DFT results

Compound  Symmetry  System  Theory  Result
SrAl2S4 (strontium aluminum sulfide)  No. 66  at 300 K  r²SCAN  cubic forces at classical thermal displacements percent of harmonic 16; four phonon percent of heat carrying phonons scattering 9; tunnelling percent of conductivity 4
SrCrP2O7  P21/c  at 300 K  r2SCAN+U  cubic forces at classical thermal displacements percent of harmonic 13; four phonon percent of heat carrying phonons scattering 8; tunnelling percent of conductivity 17
La4YN5  I4  at 300 K  r²SCAN  cubic forces at classical thermal displacements percent of harmonic 14; four phonon percent of heat carrying phonons scattering 14; tunnelling percent of conductivity 16
AlGeSe3  No. 162  at 300 K  r2SCAN+rVV10  cubic forces at classical thermal displacements percent of harmonic 16; four phonon percent of heat carrying phonons scattering 4; tunnelling percent of conductivity 3
Ca6SeS5  No. 12  at 300 K  r²SCAN  cubic forces at classical thermal displacements percent of harmonic 17; four phonon percent of heat carrying phonons scattering 10
BaLa2PdO5  P4/mbm  at 600 K  r²SCAN  cubic forces at classical thermal displacements percent of harmonic 22; four phonon percent of heat carrying phonons scattering 21; tunnelling percent of conductivity 36
CaTi2O5 (calcium titanium oxide)  No. 55  at 300 K  r²SCAN  cubic forces at classical thermal displacements percent of harmonic 15; four phonon percent of heat carrying phonons scattering 9; tunnelling percent of conductivity 25
corundum-type In2O3  -  at 300 K  r²SCAN  cubic forces at classical thermal displacements percent of harmonic 16; four phonon percent of heat carrying phonons scattering 4; tunnelling percent of conductivity 2